DFT results

YIrGe in Pnma, (010) surface, 4.3 Å film by PET-MAD-S 1.6 (machine-learned potential) -> surface energy 1.50 J/m²